When the (010) CuAu surface [C2/m] (9.6 Å film) is calculated with PET-MAD-S 1.6 (machine-learned potential), the surface energy σ is 1.32 J m-2.
When the (101) Ta2Co surface [I4/mcm] (3.8 Å film) is calculated with EAM (force field), the surface energy σ is 2.29 J m-2.
When a Te(Cl) center in vacancy-ordered double perovskite Cs2HfCl6 (1 in 24) is calculated with PBE, the net spin magnetic moment per cell is 1 Bohr magnetons and the max. atomic spin moment ms is 0.426 Bohr magnetons.
We ran PBEsol on a neutral Vac(Ta) center in TaWMo [I4mm] (27-atom cell, from the pure elements) and found that its E_f is 5.02 eV.
We ran LDA on a Cl(Br) center in La3GaBr3 [Pm-3m] (1 in 12) and found that its N(E) within ~0.4 eV of EF is 0.304 states/eV per atom.
When the (110) Ti2Cd surface [I4/mmm] (10.1 Å film) is calculated with LDA, the N(E) within ~0.2 eV of EF is 1.504 states/eV per atom.
When the (11-20) GaAlNAs surface [R3m] (5.4 Å film) is calculated with PBEsol, the ionization energy is 5.07 eV.
When CsScMoWO8 [P3m1] is calculated with r²SCAN, the Voigt–Reuss–Hill shear modulus is 19.42 GPa, the Hill Young's modulus EH is 47.84 GPa, the ω_max(Γ) of the simulation cell is 1013 cm^-1, the energy of mixing ΔE_mix (reference states: CsScMo2O8 and CsScW2O8, both in space group P-3m1) is 0.039 meV atom⁻¹, the Voigt-Reuss-Hill Poisson ratio ν_VRH is 0.232 and the speed of sound (longitudinal, polycrystalline) is 3.699 km s⁻¹.
We ran PBEsol on the (0001) AuAg3 surface [P6_3/mmc] (7.1 Å film) and found that its average nearest-neighbour interatomic distance is 2.857 Å, its geometric slab thickness excluding atomic radii is 4.686 Å and its shortest nearest-neighbor distance is 2.848 Å.
We ran rev-vdW-DF2 on a N(C) center (site 2 of 2) in zeta-Nb4C3 (1 in 12) and found that its N(E) within ~0.4 eV of EF is 0.336 states/eV per atom.
When the (11-20) HfMoN2 surface [P-6m2] (7.4 Å film) is calculated with PBE, the average nearest-neighbour interatomic distance is 2.118 Å, the geometric slab thickness excluding atomic radii is 6.086 Å and the shortest nearest-neighbor distance is 2.012 Å.
When In3GaAs2Sb2 [Cm] is calculated with PBEsol, the enthalpy of formation is -0.15 eV per atom.